First-principles data

monoclinic hafnium oxide (P21/c), Sr_Hf-Ta_Hf associate, q = -2, S = 1/2, approximately C1 symmetry by HSE06 -> total spin population on the Hf atoms 0.08 electrons, total spin population on the O atoms 0.25 electrons, total spin population on the Sr atoms 0.00 electrons, total spin population on the Ta atoms 0.67 electrons